According to HSE, K2Ru3O8 (C2/m) has a theoretical band gap Eg of 1.42 eV.
At the HSE level, AuAlS2 (Ibam) shows a theoretical band gap Eg of 2.04 eV.
At the HSE level, SeSr6Te5 (C2/m) shows a theoretical band gap Eg of 2.49 eV.
According to r2SCAN+rVV10, CoPtTe4 (C2/m) has a theoretical band gap Eg of 0.00 eV.
At the r²SCAN level, VRu2Ir (Imm2) shows a theoretical band gap Eg of 0.00 eV.
According to HSE, SrSnSiS4 (P21/m) has a theoretical band gap Eg of 2.75 eV.
At the r²SCAN level, hexagonal close-packed Eu shows a theoretical band gap Eg of 0.00 eV. As measured, Eu (phase not stated) has a band gap of 0 eV (metallic, no gap).
At the r2SCAN+rVV10 level, RhSeTe2Y4 (P2/m) shows a theoretical band gap Eg of 0.00 eV.
At the HSE level, Bi3LaY2 (P-3m1) shows a theoretical band gap Eg of 0.00 eV.
At the HSE level, FeNi4Pt (C2/m) shows a theoretical band gap Eg of 0.00 eV.
At the HSE level, K3Rh(C2O4)2Cl2·4H2O (C2/m) shows a theoretical band gap Eg of 3.92 eV.
At the HSE level, CoC6O2N6H8 (C2/m) shows a theoretical band gap Eg of 4.18 eV.